Calculated properties

r2SCAN+rVV10//rev-vdW-DF2 gives ScI adsorbed on Sc/Si-terminated ScSi(010) (axes c < a < b) (remark: the same calculation in rev-vdW-DF2 missed its lab check) a formation energy (against Sc(s), HI(g) and H2(g)) of -1.98 eV. RPBE//rev-vdW-DF2 predicts that CH3CC adsorbed on Al-terminated NiAl(100) (remark: the same calculation in rev-vdW-DF2 missed its lab check) has a formation energy (against CH4(g) and H2(g)) of 3.76 eV. DFT-HSE06 gives the C-on-Si substitutional center near the interface of SiO<sub>2</sub> with the polar basal planes of 4H-SiC (2.3 Å into the amorphous SiO2 from interface 2, the C face, (000-1), of 4H-SiC against SiO2, at a site bonded to 4 O, Fermi level at the VBM of 4H-SiC, against graphite and Si) (remark: one site in one model; not checked against measurements) a formation energy (charge +1) of 7.41 eV. r2SCAN+rVV10//rev-vdW-DF2 gives CH<sub>3</sub>CH<sub>2</sub>CH<sub>2</sub> adsorbate on Al/Cu-terminated η2-CuAl(001) slab (axes b < c < a) (remark: the same calculation in rev-vdW-DF2 missed its lab check) a formation energy (against CH4(g) and H2(g)) of 1.41 eV. DD-PBE0 gives amorphous InGaZnO<sub>4</sub> containing an Cl_i defect (site where it sits as a chloride ion in charge state -1, Cl bonded to two Zn atoms at 2.42 and 2.45 Å, E<sub>F</sub> at the CBM, relative to ½Cl<sub>2</sub>) (remark: a learned potential made the glass; not checked against measurements; one site in one model; includes a lasting rearrangement of the glass) a formation energy (charge -1) of -1.34 eV. optB88-vdW//rev-vdW-DF2 predicts that SiH3SiH2 adsorbed on Si-terminated tetragonal WSi2(112) precovered with 16.9 F per nm² (1.24 nm² cell) (remark: the same calculation in rev-vdW-DF2 missed its lab check on clean surfaces; the surface itself rearranges; the layer rearranges into a lower form than its reference; may include a further rebuilding of the surface) has a formation energy (against SiH4(g) and H2(g)) of 0.38 eV and a change in adsorption energy from the clean surface (positive if weaker) of 1.35 eV. DFT-HSE06 predicts that an O vacancy in amorphous In-Y oxide (In:Y = 5:1) (mean over sites, Fermi level at the conduction band minimum, against ½O2) (remark: a learned potential made the glass; not checked against measurements) has a formation energy (charge +2) of 2.85 eV. DFT-r2SCAN gives N_O near the a-Al<sub>2</sub>O<sub>3</sub>/a-InGaZn<sub>4</sub>O<sub>7</sub> interface (0.3 Å into the amorphous Al2O3 from interface 1, at a site bonded to 1 Al + 1 Ga + 2 Zn, Fermi level at the VBM of amorphous InGaZn4O7, against N2 molecules and O2 molecules) (remark: one site in one model; includes a wider rearrangement of the stack; not checked against measurements) a formation energy (charge 0) of 4.62 eV. r2SCAN+rVV10//rev-vdW-DF2 predicts that MoI on Si-precovered (11.8 nm⁻²), Si-terminated Mo<sub>3</sub>Si(110) (in-plane cell area 1.35 nm²) (remark: the same calculation in rev-vdW-DF2 missed its lab check on clean surfaces; the surface itself rearranges) has a formation energy (against Mo(s), HI(g) and H2(g)) of -1.51 eV and a change in adsorption energy from the clean surface (positive if weaker) of -0.49 eV. HISS gives interstitial O near the interface of amorphous HfO2 on amorphous InGaZnO4 (5.9 Å into the amorphous InGaZnO4 from interface 2, bonded to 1 In + 1 O + 1 Zn at charge 0, bonded to 1 Ga + 1 In + 1 Zn at charge -2, Fermi level at the VBM of amorphous InGaZnO4, against O2 molecules) (remark: one site in one model; its depth differs with its charge; not checked against measurements) a formation energy (charge -1) of 3.67 eV and a formation energy (charge -2) of 5.50 eV. DFT-HSE06 gives Zn on Hf's site near the interface of amorphous HfO2 on amorphous InGa3Zn2O8 (0.9 Å into the amorphous HfO2 from interface 2, at a site bonded to 6 O, Fermi level at the VBM of amorphous InGa3Zn2O8, against hcp Zn and hcp Hf) (remark: one site in one model; includes a wider rearrangement of the stack; not converged with the cell's size; a hybrid's energy for a metal is a doubtful reference; not checked against measurements) a formation energy (charge +2) of 6.99 eV and a formation energy (charge +1) of 8.08 eV. optB88-vdW//rev-vdW-DF2 gives CH<sub>2</sub>C(O)CHCC on the (100) surface of rhodium (remark: the same calculation in rev-vdW-DF2 missed its lab check) a formation energy (against CH4(g), H2O(g) and H2(g)) of 4.92 eV. rev-vdW-DF2 gives atomic Al adsorbed on Al/Rh-terminated RhAl(110) precovered with 4.0 Cl per nm² (in-plane cell area 1.01 nm²) (remark: this method missed its lab check on clean surfaces; the layer rearranges into a higher form than its reference, and a lower one may exist; an adsorbed state may be short-lived) a formation energy (against Al(s)) of -0.21 eV and a change in adsorption energy from the clean surface (positive if weaker) of 0.39 eV. r2SCAN+rVV10//rev-vdW-DF2 predicts that SiHI<sub>2</sub> adsorbed on Cl-precovered (9.0 nm⁻²) Si-terminated CoSi<sub>2</sub>(111) (in-plane cell area 1.12 nm²) (remark: the same calculation in rev-vdW-DF2 missed its lab check on clean surfaces; may include a further rebuilding of the surface) has a formation energy (against HI(g), SiH4(g) and H2(g)) of -0.75 eV. RPBE//rev-vdW-DF2 gives SiH2CH3 adsorbed on Si-terminated PtSi(011) (axes b < a < c) precovered with 17.7 Pt per nm² (1.58 nm² cell) (remark: the same calculation in rev-vdW-DF2 missed its lab check on clean surfaces; an adsorbed state may be short-lived) a formation energy (against CH4(g), SiH4(g) and H2(g)) of -0.02 eV and a change in adsorption energy from the clean surface (positive if weaker) of 0.21 eV. r2SCAN+rVV10//rev-vdW-DF2 predicts that adsorbed CH<sub>2</sub>C(O)CHC(CH<sub>2</sub>)O on Al/Ru-terminated RuAl(110) (remark: the same calculation in rev-vdW-DF2 missed its lab check; the slab's lower magnetic state isn't used) has a formation energy (against CH4(g), H2O(g) and H2(g)) of 4.88 eV. rev-vdW-DF2 gives SiH<sub>3</sub>SiH<sub>2</sub> adsorbed on Nb-precovered (16.9 nm⁻²) Si-terminated NbSi<sub>2</sub>(10-12) (in-plane cell area 1.53 nm²) (remark: this method missed its lab check on clean surfaces; the surface itself rearranges; the layer rearranges into a lower form than its reference; an adsorbed state may be short-lived; the layer is metastable) a formation energy (against SiH4(g) and H2(g)) of -2.84 eV. HISS gives an O vacancy near the interface of SiO2 on Si3N4 (model 2) (2-coordinated site (all Si) in a-SiO<sub>2</sub>, 0.6 Å away from interface 1, E<sub>F</sub> at the top of the a-Si<sub>3</sub>N<sub>4</sub> valence band, μ set by molecular O<sub>2</sub>) (remark: one site in one model; not checked against measurements) a formation energy (charge +2) of 3.66 eV, a formation energy (charge +1) of 4.86 eV, a formation energy (charge 0) of 6.01 eV, a formation energy (charge -1) of 9.99 eV and a formation energy (charge -2) of 15.38 eV. r2SCAN+rVV10//rev-vdW-DF2 gives H adatom on Ir(111) precovered with 1.9 hexafluoroacetylacetonate per nm² (1.61 nm² cell, hfac: hexafluoroacetylacetonate) (remark: the same calculation in rev-vdW-DF2 missed its lab check on clean surfaces) a formation energy (against H2(g)) of -0.57 eV. optB88-vdW//rev-vdW-DF2 gives a SiHCl<sub>2</sub> surface species on the mixed Co–Si termination of CoSi(100) with cyclopentadienyl (Cp) preadsorbed at an areal density of 1.9 nm⁻² (in-plane cell area 1.56 nm²) (remark: the same calculation in rev-vdW-DF2 missed its lab check on clean surfaces) a formation energy (against HCl(g), SiH4(g) and H2(g)) of -3.15 eV. rev-vdW-DF2 gives NH<sub>2</sub> adsorbed on Ru(0001) precovered with 1.3 cod per nm² (1.59 nm² cell, cod: 1,5-cyclooctadiene) (remark: this method missed its lab check on clean surfaces) a formation energy (against NH3(g) and H2(g)) of -0.60 eV. HISS predicts that oxygen interstitial defect in a-Ga-Zn-O, Ga/Zn = 1/2 (site that relaxes to a peroxide ion in charge state 0, with one O bonded to two Ga at 1.94 and 1.94 Å and the second O to two Zn at 2.05 and 2.06 Å, E<sub>F</sub> = E<sub>CBM</sub>, μ referenced to ½O<sub>2</sub>) (remark: a learned potential made the glass; not checked against measurements, and a related check on crystals missed; one site in one model; a lower form exists; includes a lasting rearrangement of the glass) has a formation energy (charge -2) of -2.75 eV. HISS predicts that interstitial O near the interface of Hf0.5Zr0.5O2/SiO2 on Si(001) (0.6 Å into the Si from interface 1, the upper (001) face of Si against SiO2, bonded to 2 Si at charge 0, bonded to 2 Si at charge -2, Fermi level at the VBM of Si, against O2 molecules) (remark: one site in one model; the defect moves or rebonds away from this site; not converged with the cell's size; not checked against measurements) has a formation energy (charge 0) of -4.80 eV. RPBE//rev-vdW-DF2 gives ZrHI<sub>3</sub> adsorbed on Al-terminated D023-ZrAl<sub>3</sub>(110) (remark: the same calculation in rev-vdW-DF2 missed its lab check) a formation energy (against Zr(s), HI(g) and H2(g)) of -5.38 eV. DFT-HSE06 predicts that a V_Ge center in the near-interface region of SiO<sub>2</sub>-on-Si<sub>0.75</sub>Ge<sub>0.25</sub>(110) with Si<sub>0.75</sub>Ge<sub>0.25</sub> strained in plane to Si (4.6 Å into the Si0.75Ge0.25 from interface 2, at a site bonded to 4 Si, Fermi level at the VBM of Si0.75Ge0.25, against Ge) (remark: one site in one model; a nearby site is lower; a lower state of another sort isn't counted; not checked against measurements) has a formation energy (charge 0) of 3.64 eV. RPBE//rev-vdW-DF2 gives TiCl adsorbed on Al-terminated Al3Ti(110) precovered with 10.7 C per nm² (1.4 nm² cell) (remark: the same calculation in rev-vdW-DF2 missed its lab check on clean surfaces; the surface itself rearranges; an adsorbed state may be short-lived; the layer has a lower arrangement that the search missed; may include a further rebuilding of the surface) a formation energy (against Ti(s), HCl(g) and H2(g)) of -3.50 eV. HISS predicts that oxygen interstitial defect in a-Ga-Zn-O, Ga/Zn = 1/1 (where the defect of charge 0 is a peroxide species, first O coordinated to Ga at 1.93 Å and Zn at 2.02 Å, second to Zn at 1.96 and 1.96 Å, E<sub>F</sub> at the bottom of the conduction band, with respect to 1/2 O<sub>2</sub>) (remark: a learned potential made the glass; not checked against measurements, and a related check on crystals missed; one site in one model; may include the glass's own relaxation) has a formation energy (charge 0) of 1.29 eV and a formation energy (charge -2) of -2.30 eV. DFT-r2SCAN predicts that interstitial H atom in the vicinity of the a-Y<sub>2</sub>O<sub>3</sub>/a-SiO<sub>2</sub> interface (3.7 Å inside a-Y<sub>2</sub>O<sub>3</sub> from interface 1, coordinated by 1 O (q = +1) or 3 Y (q = -1), E<sub>F</sub> = E<sub>V</sub> of a-Y<sub>2</sub>O<sub>3</sub>, H<sub>2</sub> molecule reference) (remark: one site in one model; includes a wider rearrangement of the stack; the H stays a proton, with its electrons on the stack's own atoms; not checked against measurements) has a formation energy (charge 0) of 2.22 eV. DFT-r2SCAN predicts that interstitial H near the interface of Al2O3 on Si(001) (3.7 Å into the Si from interface 1, the upper (001) face of Si against Al2O3, bonded to 2 Si at charge +1, bonded to 1 Si at charge -1, Fermi level at the VBM of Si, against H2 molecules) (remark: one site in one model; not checked against measurements) has a formation energy (charge 0) of 1.36 eV and a formation energy (charge -1) of 2.03 eV. HISS predicts that Ge_Si near the Si<sub>4</sub>O<sub>5</sub>N<sub>2</sub>/Si(001) interface (1.4 Å into the amorphous Si4O5N2 from interface 2, at a site bonded to 1 N + 3 O, Fermi level at the VBM of Si, against Ge and Si) (remark: one site in one model; not checked against measurements) has a formation energy (charge 0) of 3.50 eV. r2SCAN+rVV10//rev-vdW-DF2 predicts that adsorbed SiCl<sub>2</sub>I on Si/Ti-terminated Ti<sub>5</sub>Si<sub>3</sub>(0001) (remark: the same calculation in rev-vdW-DF2 missed its lab check; run without spin, with rev-vdW-DF2's change with spin added; the program warned about an electronic state) has a formation energy (against HCl(g), SiH4(g), HI(g) and H2(g)) of -5.41 eV. r2SCAN+rVV10//rev-vdW-DF2 predicts that OH on PF<sub>3</sub>-precovered Mo(110) (3.6 PF<sub>3</sub>/nm²) (in-plane cell area 1.12 nm²) (remark: the same calculation in rev-vdW-DF2 missed its lab check on clean surfaces) has a formation energy (against H2O(g) and H2(g)) of -1.69 eV and a change in adsorption energy from the clean surface (positive if weaker) of -0.13 eV.